Calculations on a neutral N vacancy in MgZr3N in Pm-3m (35-atom cell) with DFT (r2SCAN) yield an electronic DOS in a window of about ±0.4 eV centered on the Fermi energy of 0.611 states/eV per atom.
Calculations on the (001) surface of Cs2MnSnTe4 in Fddd (19.0 Å film) with DFT (PBEsol) yield an average nearest-neighbor distance of 3.013 angstrom, a distance between the top and bottom atomic planes of the slab of 15.85 angstrom and a shortest interatomic distance of 2.717 angstrom.